Simulation summary

Calculations on the recoil ejection of O from the surface of bare α-quartz SiO2(0001), closed by siloxane bridges (PKA: outermost O with 2 O–Si bonds to the surface, direction: outward normal, cell: 1.44 nm², temperature: 0 K) with r2SCAN (remark: on a coarse k-mesh that may miss the band edges) yield a calculated band gap of the slab (before the kick) of 6.59 eV.
Calculations on the recoil ejection of SiCl from the surface of Si(111), with one H on each top Si atom, then modified (H replaced by Cl: 2.6 per nm²) (kick along the outward normal to the group SiCl as a whole, which has 3 Si-Si bonds to the surface and whose Si lies 2.08 Å below the highest atom, 1.15 nm² cell at 0 K) with r2SCAN (remark: on a coarse k-mesh that may miss the band edges) yield a calculated band gap of the slab (before the kick) of 1.45 eV.
Calculations on the recoil ejection of Al from the surface of bare α-Al2O3(1-102) (Al knocked outward at 0° to the surface normal, starting 0.41 Å below the highest atom, 5 Al-O bonds to the substrate, 1.22 nm² supercell at 0 K) with r2SCAN (remark: on a coarse k-mesh that may miss the band edges) yield a calculated band gap of the slab (before the kick) of 4.85 eV.